Simulation summary

According to r2SCAN+rVV10, Bi4As2Se3 (P-3m1) has a formation energy of -0.23 eV per atom.
At the DFT (r2SCAN) level, PdRbCsTeO5 (P21/m) shows a formation energy of -1.29 eV per atom.
According to DFT (r2SCAN), NdOBr (P4/nmm) has a formation energy of -3.17 eV per atom.
At the r2SCAN+rVV10 level, Al5BeMg9Cu5Te20 (I-4) shows a formation energy of -0.66 eV per atom.